When LiO4ScZn2 (Ama2) is calculated with HSE, the computed electronic band gap is 4.23 eV.

We ran TM on Ni5GeSi (P4/mmm) and found that its computed electronic band gap is 0.00 eV.

When BCCr4 (P4/mbm) is calculated with r²SCAN+rVV10, the computed electronic band gap is 0.00 eV.

When MgCd2Zn3S6 (P3m1) is calculated with GW (G0W0 from PBE), the computed electronic band gap is 2.49 eV.

We ran TPSSh on SrBi2TiO6 (R3) and found that its computed electronic band gap is 3.76 eV.

When ScNbMnFe (P42/mmc) (+3% biaxial strain in the (001) plane) is calculated with LDA (VWN), the computed electronic band gap is 0.00 eV.

We ran HSE on AlAs3Ga2 (Cmc21) and found that its computed electronic band gap is 1.74 eV.

When B6MgV2 (P6/mmm) is calculated with GGA-PBEsol, the computed electronic band gap is 0.00 eV.